Calculated properties

## GaZr4Se8 (gallium zirconium selenide) (space group R-3m)
r²SCAN+rVV10 results
bulk resistivity times mean free path along the axis where the product is largest: 214 ×10⁻¹⁶ Ω m²

## La4InSnN (space group Cmcm)
r2SCAN results
bulk resistivity times mean free path along the axis where the product is largest: 62.8 ×10⁻¹⁶ Ω m²

## ordered Ga0.375Al0.625 (space group Fmmm)
r2SCAN results
bulk resistivity times mean free path along the axis where the product is largest: 5.82 ×10⁻¹⁶ Ω m²

## Zr4TiRu5 (space group P4/mmm)
r2SCAN results
bulk resistivity times mean free path along the axis where the product is largest: 19.7 ×10⁻¹⁶ Ω m²

## Pd7SbP2 (space group I4/mmm)
r2SCAN results
bulk resistivity times mean free path along the axis where the product is largest: 58.9 ×10⁻¹⁶ Ω m²

## V4AlC2S (space group P-6m2)
r2SCAN results
bulk resistivity times mean free path along the axis where the product is largest: 41.8 ×10⁻¹⁶ Ω m²

## hexagonal BaFeO3
r²SCAN+U results
bulk resistivity times mean free path along the axis where the product is largest: 364 ×10⁻¹⁶ Ω m²

## La2TiPd3Ge4 (lanthanum titanium palladium germanide) (space group P-4m2)
r2SCAN results
bulk resistivity times mean free path along the axis where the product is largest: 165 ×10⁻¹⁶ Ω m²

## YAl2Si2 (yttrium aluminum silicide) (space group P-3m1)
r2SCAN results
bulk resistivity times mean free path along the axis where the product is largest: 105 ×10⁻¹⁶ Ω m²

## SrLa4Te5 (strontium lanthanum telluride) (space group C2/m)
r²SCAN+rVV10 results
bulk resistivity times mean free path along the axis where the product is largest: 37.2 ×10⁻¹⁶ Ω m²

## Cr5Mn6Al (space group Cmmm)
r2SCAN results
bulk resistivity times mean free path along the axis where the product is largest: 24.2 ×10⁻¹⁶ Ω m²
spin polarization of the current: 37 %

## CaLa2N2 (calcium lanthanum nitride) (space group Immm)
r2SCAN results
bulk resistivity times mean free path along the axis where the product is largest: 122 ×10⁻¹⁶ Ω m²
spin polarization of the current: -10 %

## Ni2GaGe3 (nickel gallium germanide) (space group C2221)
r2SCAN results
bulk resistivity times mean free path along the axis where the product is largest: 30.7 ×10⁻¹⁶ Ω m²

## Sc3Te (scandium telluride) (space group Cmcm)
r2SCAN results
bulk resistivity times mean free path along the axis where the product is largest: 59.9 ×10⁻¹⁶ Ω m²
spin polarization of the current: 22 %

## intermetallic AuGa (space group Pnma)
r2SCAN results
bulk resistivity times mean free path along the axis where the product is largest: 19.1 ×10⁻¹⁶ Ω m²

## intermetallic Ca2Pt3Al9 (space group Cmcm)
r2SCAN results
bulk resistivity times mean free path along the axis where the product is largest: 73.5 ×10⁻¹⁶ Ω m²